According to r2SCAN+U, Cu5 O10 P2 [P-1, triclinic] has a largest atomic magnetic moment of 0.72 μ_B, a magnetization of 0.00 T and a FM stabilisation energy against the most favourable competing order of -16 meV per magnetic atom.
At the strained cells' levels (r2SCAN, without spin-orbit coupling) level, Ba2 Ce1 S4 [Pbam, orthorhombic] shows an electron deformation potential of 0.4 eV.
At the r2SCAN+U, harmonic level, B1 O4 V1 [P2/c, monoclinic] shows an average phonon frequency (r2SCAN+U) of 532 cm-1, a r2SCAN+U ZPE of 99.0 meV atom⁻¹, a maximum phonon frequency (r2SCAN+U) of 1154 cm-1, a square root of the one-axis MSD of vanadium atoms at 0 K calculated with r²SCAN+U of 0.0386 Å, a mean force constant of the vanadium sublattice at the r²SCAN+U level of 821 N/m and a square root of the one-axis MSD of vanadium atoms at 298 K calculated with r²SCAN+U of 0.081 Å.
According to r2SCAN meta-GGA, Ge1 Os1 Si1(101) surface [Cmce, orthorhombic] has an E_vac − EF of 4.82 eV.
At the HSE06, on the structure from r2SCAN level, La2 O11 Ti4 [P31c, trigonal] shows an electronic contribution to the relative permittivity at the HSE06 level of 5.57.
At the r2SCAN meta-GGA level, the (110) surface of TlBa2PbTi2Nb2O12 [P-4m2] shows a specific surface energy of 0.93 J/m².
According to r2SCAN meta-GGA, Ca5 O24 Pb3 Zr8 [Pmc21, orthorhombic] has a ρ of 6.01 g/cm^3, an energy relative to competing phases of 23 meV atom⁻¹ and a cohesive energy Ec of 6.57 eV/atom.
According to r2SCAN meta-GGA, Ca1 N4 Ti3 [R-3m, rhombohedral] has a net magnetic moment μ of 0.00 μ_B/atom.
According to r2SCAN meta-GGA, B1 Mo1 O3 [P-62c, hexagonal] has a net magnetic moment μ of 0.00 μ_B/atom.
According to GGA-PBEsol, Ca2 P5 Th4 [P-3m1, trigonal] has an atomic volume of 26.5 A^3/atom.
At the HSE06 hybrid DFT level, C1 Cl1 F3 [R3m, rhombohedral] shows a calculated energy band gap of 8.64 eV.
At the r2SCAN meta-GGA level, B1 Be1 Ru1 Y1 [Pna21, orthorhombic] shows a calculated energy band gap of 0.20 eV.